Calculated properties

r²SCAN+rVV10 run on Cu2InAlTe4 (I-4) finished: highest phonon frequency ω_max = 315 1/cm, frequency of the highest longitudinal optical (LO) mode at the Γ point = 313 1/cm, phonon band center = 139 1/cm, Debye temperature ΘD based on the mean phonon frequency ⟨ω⟩ = 266 K, width of the largest phonon bandgap = 102 1/cm, zero-point vibrational energy = 25.8 meV per atom
r2SCAN run on cadmium zinc sulfide Cd2ZnS3 (Imm2) finished: frequency ω of the strongest infrared-active mode = 235 1/cm, integrated IR intensity (strongest peak) = 555 km/mol, ΣI_IR = 1686 km/mol, wavenumber of the highest-lying longitudinal polar phonon = 325 1/cm
r2SCAN run on calcium gallium nitride Ca5Ga2N4 (Cmce), at 300 kelvin (remark: metallic, and in good metals electrons carry most of the heat; the lattice part leaves out scattering by electrons, so may be too high) finished: phonon thermal conductivity along the a axis = 5.1 W m-1 K-1, lattice contribution to the b-axis thermal conductivity = 5.5 W m-1 K-1, lattice thermal conductivity κl in the c direction = 4.1 W m-1 K-1
r2SCAN run on Sc6Te2S (C2/m) finished: Tc (μ* = 0.10) = 0.46 K, Tc (μ* = 0.16) = 0.00 K
r²SCAN with spin–orbit coupling run on double perovskite TiZnLa2O6, p-type carriers finished: thermopower S with 1e+18 carriers/cm³ at 600 K = 757 μV K⁻¹, thermopower S with 1e+19 carriers/cm³ at 600 K = 559 μV K⁻¹, thermopower S with 1e+20 carriers/cm³ at 600 K = 365 μV K⁻¹, thermopower S with 1e+21 carriers/cm³ at 600 K = 190 μV K⁻¹
HSE06 with spin–orbit coupling run on hafnium nitride Hf3N4 (C2/m), conduction electrons finished: thermopower S with 1e+18 carriers/cm³ at 600 K = -583 μV K⁻¹, thermopower S with 1e+19 carriers/cm³ at 600 K = -386 μV K⁻¹, thermopower S with 1e+20 carriers/cm³ at 600 K = -194 μV K⁻¹, thermopower S with 1e+21 carriers/cm³ at 600 K = -52 μV K⁻¹
r2SCAN run on GeNbP3O12 (R3c) finished: P–O nearest-neighbor distance = 1.51 Å, Ge–O nearest-neighbor distance = 1.85 Å, Nb–O nearest-neighbor distance = 1.94 Å
r2SCAN run on barium niobium oxide Ba5Nb2O10 (Cmc21) (remark: has imaginary modes) finished: lowest phonon frequency ω_min (imaginary shown as negative) = -78 1/cm, highest phonon frequency ω_max = 790 1/cm
r²SCAN with spin–orbit coupling run on NaK2BP2 (C2/m), conduction electrons finished: thermopower S with 1e+18 carriers/cm³ at 900 K = -739 μV K⁻¹, thermopower S with 1e+19 carriers/cm³ at 900 K = -541 μV K⁻¹, thermopower S with 1e+20 carriers/cm³ at 900 K = -343 μV K⁻¹, thermopower S with 1e+21 carriers/cm³ at 900 K = -152 μV K⁻¹
r2SCAN run on cobalt germanide CoGe (Pnma) finished: Co rms displacement from equilibrium along a, ⟨u_a²⟩^(1/2), at 298 K = 0.058 Å, root-mean-square displacement of cobalt atoms along b at 298 K = 0.070 Å, square root of the c-axis mean-square displacement (MSD) of Co at 298 K = 0.062 Å, Ge rms displacement from equilibrium along a, ⟨u_a²⟩^(1/2), at 298 K = 0.062 Å, root-mean-square displacement of germanium atoms along b at 298 K = 0.066 Å, square root of the c-axis mean-square displacement (MSD) of Ge at 298 K = 0.064 Å
r²SCAN with spin–orbit coupling run on Ba2LaTaO6 (P21/c), holes finished: thermopower S with 1e+18 carriers/cm³ at 600 K = 830 μV K⁻¹, thermopower S with 1e+19 carriers/cm³ at 600 K = 632 μV K⁻¹, thermopower S with 1e+20 carriers/cm³ at 600 K = 434 μV K⁻¹, thermopower S with 1e+21 carriers/cm³ at 600 K = 239 μV K⁻¹
HSE06 run on CdZnTe2 (P-4m2), Te 3d5/2 core level finished: binding energy with respect to the top of the valence band = 569.01 eV
r2SCAN run on stetindite (CeSiO4), at 600 kelvin finished: lattice thermal conductivity κL = 5.5 W m-1 K-1, κL (isotopically pure) = 5.5 W m-1 K-1, κL at 100 nm grain size = 4.4 W m-1 K-1, lattice component of thermal diffusivity = 1.9 mm²/s, isochoric heat capacity Cv = 2.92 MJ/(m³ K), anharmonic phonon linewidth as a percentage of phonon frequency (weighted by heat capacity) = 2.6
HSE06 with spin–orbit coupling run on strontium zirconium oxide Sr4Zr3O10 (I4/mmm), conduction electrons finished: thermopower S with 1e+18 carriers/cm³ at 600 K = -551 μV K⁻¹, thermopower S with 1e+19 carriers/cm³ at 600 K = -354 μV K⁻¹, thermopower S with 1e+20 carriers/cm³ at 600 K = -166 μV K⁻¹, thermopower S with 1e+21 carriers/cm³ at 600 K = -62 μV K⁻¹
r2SCAN run on TlCuHfS3 (Cmcm) finished: calculated VBM–CBM gap = 1.05 eV
r2SCAN run on HfCuGe (I4/mmm) finished: intrinsic resistivity at 300 K = 12.0 uOhm cm
r²SCAN with spin–orbit coupling run on In2Ba3O5Te (P4/mmm), p-type carriers (remark: The undoped crystal's own electrons and holes change the coefficient by 10 μV/K or more up to 10¹⁹ per cm³ at 300 K, up to 10²⁰ at 600 K and up to 10²⁰ at 900 K, and the second set's often at heavier doping and lower temperature too. Those values, of which some even have their sign reversed, hang on the gap, and on giving electrons and holes the same relaxation time. r2SCAN usually makes a gap too narrow. HSE06 gives these bands a gap of 0.42 eV) finished: peak τ-scaled power factor σS²/τ at 300 K under the constraint abs(S) ≥ 100 μV K⁻¹ = 3.8 ×10¹⁰ W/(m K² s)
r2SCAN run on Ba2CuO6H6 (P21/c) finished: average on-site force constant of Ba = 105 N/m, average on-site force constant of Cu = 229 N/m, average on-site force constant of O = 329 N/m, average on-site force constant of H = 261 N/m
r²SCAN+rVV10 run on 3R-WS2 (R3m) finished: dω_max/dP = 1.8 cm-1/GPa, mode Grüneisen parameter of the highest-frequency phonon = 0.16, minimum mode Grüneisen parameter for frequencies at or above 50 cm-1 = 0.16, B0 = 39 GPa [experiment: WS2 (P63/mmc): bulk modulus = 61 GPa]
r2SCAN run on sodium zinc fluoride NaZnF3 (Pnma) finished: average on-site force constant of Na = 52 N/m, average on-site force constant of Zn = 186 N/m, average on-site force constant of F = 96 N/m
r²SCAN and r²SCAN+rVV10 run on KB5O6(OH)4·2H2O (Aea2) finished: electronic part of the relative permittivity (εel) = 2.15, ε_ion = 2.01, refractive index n = 1.47, double refraction = 0.062, sub-bandgap reflectance = 0.036, electronic part of the polarisability (αel) = 17.7 Å³ per formula unit [experiment: refractive index = 1.436 (santite, at 589 nm, single value given for orthorhombic crystal)]
r2SCAN run on strontium platinum zirconium oxide Sr4PtZr3O12 (P-1) finished: ε(0) = 27.7
r²SCAN+rVV10 run on AlCuP2S6 (R3), at 300 kelvin finished: lattice thermal conductivity κL = 4.9 W m-1 K-1, κL (isotopically pure) = 4.9 W m-1 K-1, κL at 100 nm grain size = 2.8 W m-1 K-1, lattice component of thermal diffusivity = 2.8 mm²/s, isochoric heat capacity Cv = 1.76 MJ/(m³ K), anharmonic phonon linewidth as a percentage of phonon frequency (weighted by heat capacity) = 1.9
r2SCAN run on SrHBr (P4/nmm) finished: √⟨u²⟩ per Cartesian component for Sr at 298 K = 0.105 Å, √⟨u²⟩ per Cartesian component for H at 298 K = 0.160 Å, √⟨u²⟩ per Cartesian component for Br at 298 K = 0.117 Å